Calculated properties

r²SCAN run on Mn3Co2 (space group No. 166) finished: net moment = 0.00 μB/atom
r2SCAN+U run on apatite-type Ba5Mn3O12F finished: net moment = 0.10 μB/atom
r²SCAN run on NbV2S (space group No. 63) finished: net moment = 0.00 μB/atom
r2SCAN+U run on Cu6CrO8 (space group Pm-3) finished: net moment = 0.00 μB/atom
r²SCAN run on barium iridate (space group No. 186) finished: net moment = 0.00 μB/atom; vs experiment: BaIrO3 (9R, C2/m): saturation moment per atom = 0.006 μB (single crystal, weak ferromagnetism, approximate, below Tc)
r²SCAN run on EuPt2As2 (space group P4/nmm) finished: net moment = 0.00 μB/atom
r²SCAN run on Mn(N2H4)(SO4) (space group No. 56) finished: net moment = 0.00 μB/atom
r²SCAN run on Ni2IrSi (space group No. 123) finished: net moment = 0.20 μB/atom
r2SCAN+U+rVV10 run on CaAgMoCl6 (space group No. 163) finished: net moment = 0.33 μB/atom
r2SCAN+rVV10 run on CdNpBr6 (space group No. 12) finished: net moment = 0.00 μB/atom
r²SCAN run on Sr2RuIrSi2 (space group No. 115) finished: net moment = 0.10 μB/atom
r²SCAN run on CuV2S4 (space group No. 216) finished: net moment = 0.43 μB/atom
r²SCAN run on V9W4 (space group No. 166) finished: net moment = 0.00 μB/atom
r²SCAN run on HfTiCo2Ir2Ga2 (space group P-4m2) finished: net moment = 0.00 μB/atom
r2SCAN+U+rVV10 run on Mn3Sb2O4I4 (space group No. 64) finished: net moment = 0.00 μB/atom
r2SCAN+U run on UV2O6 (space group P-31m) finished: net moment = 0.44 μB/atom